DFT results

Ir₄Mg₂SrSi₄ (I4̄2m) | PET-MAD-S 1.6 (machine-learned potential) | bulk modulus 140 GPa
Tl₂Te (P3̄m1) | LDA | bulk modulus 29 GPa
RhCs₂Cl₅ (P4/mmm) | SevenNet-0 (machine-learned potential) | bulk modulus 12 GPa
CuRh₂ScB (P4/mmm) | PET-OMat-S (machine-learned potential) | bulk modulus 169 GPa
Tl₂S₅ (C2/m) | PET-MAD-S 1.6 (machine-learned potential) | bulk modulus 24 GPa
Ba4SbTe2I (I4/mmm) | r2SCAN | bulk modulus 27 GPa
AuAg (R-3m) | EAM (force field) | bulk modulus 138 GPa
Zn₃As₂ (P3̄m1) | PBEsol | bulk modulus 74 GPa
Ni₆Pt₂Fe₆CoV (Cm) | PET-OMat-S (machine-learned potential) | bulk modulus 180 GPa
Pb₂Rh₃Ba (P6/mmm) | PET-OMAD-S (machine-learned potential) | bulk modulus 101 GPa
GdSiO (C2/m) | r2SCAN | bulk modulus 109 GPa
ordered Sr₀.₅Ca₀.₅Sn₂ (P2/m) | WC | bulk modulus 39 GPa
AlZnCo₂Ru₂Ti₂ (P4̄m2) | r2SCAN | bulk modulus 210 GPa
MgPdLa₂Sb₂O₂ (P4̄m2) | MACE-MPA-0 (machine-learned potential) | bulk modulus 77 GPa
CuAsN₂ (I4̄2d) | PBEsol+D3 | bulk modulus 162 GPa
CrCaF₆ (R3̄) | PBEsol | bulk modulus 7 GPa